Computed values

We ran HSE on Re at the Sb position (Re_Sb) in monoclinic BiSbTe3 [P2/m] (atomically ordered alloy) (remark: an unsure finite-size correction; this method missed its lab check on levels) and found that its zero phonon line (hole capture at charge 0) is 0.46 eV, its relaxation energy (hole capture at charge 0) is 0.08 eV, its emission peak if radiative (hole capture at charge 0) is 0.38 eV and its emission width at 300 K (hole capture at charge 0) is 0.15 eV. We ran HSE on C at the Al position paired with Ge at the Al position (C_Al–Ge_Al) in alpha-Al2O3 [R-3c] (charge -1, spin 1/2, about C3 symmetry, nucleus: Al with 6 O at 1.84 to 2.00 Å, 4.4 Å from the atom with the most spin, mean of 3 alike) (remark: this charge is never the stable one) and found that its quadrupole coupling eQVzz/h of ²⁷Al is 3.24 MHz, its field-gradient asymmetry η is 0.21, its net spin on the atom (in its Voronoi cell) is 0.002 electrons, its net s spin on the atom (in its PAW sphere) is 0.001 electrons and its net p spin on the atom (in its PAW sphere) is 0.001 electrons. When the reaction MoF6* → MoF5* + F* on Si-terminated tetragonal MoSi2(112) precovered with 3.2 N(CH3)2 per nm² (1.24 nm² cell) is calculated with r2SCAN+rVV10//rev-vdW-DF2 (remark: the same calculation in rev-vdW-DF2 missed its lab check on clean surfaces' barriers; any barrier to entering the layer is left out; the saddle is mainly another motion than the bond's breaking), the energy of the transition state relative to the gas-phase reactant is -2.64 eV. When Sn at a substitutional site paired with interstitial Cu (Sn_Si–Cu_i) in diamond cubic Si (total magnetization (μB): 0 for q = +1, 1 for q = 0) is calculated with r²SCAN (remark: depends on the cell's size; such values missed their lab check), the emission width at 0 K (electron capture at charge +1) is 0.04 eV and the emission width at 0 K (hole capture at charge 0) is 0.04 eV. We ran harmonic transition-state theory on optB88-vdW//rev-vdW-DF2 on the reaction CH* → C* + H* on Al-terminated D023-ZrAl3(110) (remark: the same calculation in rev-vdW-DF2 missed its lab check on barriers; the surface itself rearranges) and found that its log10 of the forward rate constant in s⁻¹ (200 °C) is -3.0, its log10 of the forward rate constant in s⁻¹ (300 °C) is -0.2, its log10 of the forward rate constant in s⁻¹ (400 °C) is 1.8 and its log10 of the backward rate constant in s⁻¹ (300 °C, per site at unit coverages) is 4.7. We ran r2SCAN+rVV10 on rev-vdW-DF2 geometries on an ordered monolayer of the phosphonic acid C6H7O3P (R-PO(OH)2 → RPO3H* + ½ H2, R = phenyl) on bare Ni(111) (3.85 molecules per nm², 2 per cell) (remark: not checked against measurements) and found that its reaction energy per molecule (from the uncoated surface and the gas, negative if favourable) is -2.33 eV and its work function of the uncoated surface is 5.01 eV. When grain boundary diffusion of S along the Σ5 (310)[001] symmetric tilt grain boundary in fcc Ir is calculated with r²SCAN (remark: this method missed its lab check), the activation energy including any defect formation (along [001]) is 1.33 eV, the activation energy including any defect formation (along [1-30]) is 1.30 eV, the activation energy in the easiest direction minus the bulk's is -1.42 eV and the activation energy in the easiest direction minus the bulk's, plus the segregation energy is -3.47 eV. When a Si vacancy with added 3 H near the interface of Si3N4 on Si(001) (1.2 Å into the Si from interface 1) is calculated with r²SCAN (remark: one site in one model; the same calculation in HSE06 missed its lab check), the transition level above valence band of Si (0/-1) is 0.58 eV. When calcium and hafnium co-doped Al0.75Sc0.25N, hexagonal BN-like polymorph with planarity enforced, 8.33% and 8.33% of cation sites respectively (fully relaxed Al28Sc12Hf4Ca4N48 supercell, one special quasi-random structure) is calculated with r2SCAN+rVV10, the volume per cation site is 23.03 Å³ and the c/a ratio is 1.251. We ran transition-state theory on RPBE//r2SCAN+rVV10 on the reaction SiHCl2* → SiCl2* + H* (decomposition of an adsorbed fragment; the group's H moves to a surface Ge atom that is two bonds from its site) at the two atoms of one dimer (Ge-SiHCl2 and Ge-H) on (001)-(2×1) surface of Si with a Ge surface layer one atom thick, clean away from the reaction site (slab model with a 2.36 nm² lateral cell) (remark: r2SCAN+rVV10 missed its lab check on barriers; a bare dimer is flat rather than buckled in some state; a lower path may exist; a spin crossing wasn't calculated; its electronic state is in doubt; the reference surface relaxed to a lower form) and found that its log10 of the rate constant of crossing the barrier in s⁻¹ (400 °C) is 3.8, its log10 of the rate constant of crossing the barrier in s⁻¹ (600 °C) is 6.0, its log10 of the rate constant of crossing the barrier in s⁻¹ (800 °C) is 7.4 and its log10 of the rate constant of crossing the barrier in s⁻¹ (1000 °C) is 8.3. When *C2H5 → *CH3CH + *H on the Hf/N-terminated HfN(100) facet is calculated with r2SCAN+rVV10//rev-vdW-DF2 (remark: not checked against measurements), the reaction energy (each species adsorbed separately) is 0.65 eV. We ran HSE on the C_Si–H complex near the Si(001)/HfO2 interface (depth 3.2 Å in the Si, upper (001) face against HfO2, interface 1) (remark: one site in one model) and found that its net spin moment (charge state -1) is 0.00 μB.